Simulation summary

| compound | case | method | remark | Zn 1s binding energy shift without final-state effects, relative to the Zn average in the defect-free film [eV] | Zn 1s binding energy shift without final-state effects, relative to the same atom in the absence of the defect [eV] |
|---|---|---|---|---|---|
| amorphous InGaZnO4 | Zn atom (bonded to 4 O; 3.46 Å from the defect) at an O vacancy (charge +2; the missing O was bonded to 1 In and 2 Ga; nearest metals In at 2.1 Å, Ga at 2.6 Å, Ga at 2.7 Å, Ga at 2.8 Å and Zn at 3.0 Å) | r²SCAN | not checked against measurements; a learned potential made the glass; includes a lasting rearrangement of the glass; without the cell's charged background, about 0.2 eV higher per unit of positive charge; with the core hole its sign may differ | 0.18 | -0.03 |